DFT results

Within one-shot HSE06 on r2SCAN+rVV10 orbitals and geometries, a free-standing (101) slab of polar orthorhombic (Pca21) Hf0.5Zr0.5O2 with 8 cation layers (polar axis along c, alternating Hf and Zr planes, 1 NH2⁻ adsorbed on the positive surface and 1 H⁺ on the negative surface per 37 Å² cell) (remark: not checked against measurements) is found to have a surface energy (mean of both faces, relative to the crystal and free NH3 at 0 K) of 1.33 J/m^2, an E_form from bulk monoclinic P21/c and free molecular NH3 at 0 K of 449.0 meV per cation, a polymorph energy of the bulk from which the slab was cut, measured from the monoclinic (P21/c) bulk of 66.1 meV per cation and a NH3 uptake energy of the bare film, normalised to the number of charge pairs placed on its faces (negative if favourable) of -2.158 eV.
a free-standing (112) slab of tetragonal (P42/nmc) ZrO2 with 8 cation layers (Miller indices refer to a 3.6 × 3.6 × 5.2 Å cell, 1×2 supercell, clean surfaces) was studied in r2SCAN+rVV10 (remark: not checked against measurements; it may have no barrier to the lower form; only metastable), where its surface energy (mean of both faces) equals 1.91 J/m^2, its energy with respect to the bulk monoclinic (P21/c) phase equals 612.7 meV per cation, its relative energy (vs. this slab's lowest-energy structure found) equals 26 meV per cation and its magnitude of the vacuum potential step across the slab equals 0.32 eV.
a vacuum-separated HfO2 (010) slab containing 8 cation planes and constructed from the nonpolar orthorhombic structure (space group Pbcn) (indexing cell: 4.9 × 5.7 × 5.2 Å, adsorbates: none) was studied in HSE06 on r2SCAN+rVV10 geometries (remark: not checked against measurements), where its surface energy (mean of both faces) equals 1.41 J/m^2, its energy with respect to the bulk monoclinic (P21/c) phase equals 346.2 meV per cation, its polymorph energy of the bulk from which the slab was cut, measured from the monoclinic (P21/c) bulk equals 65.5 meV per cation and its magnitude of the vacuum potential step across the slab equals 0.00 eV.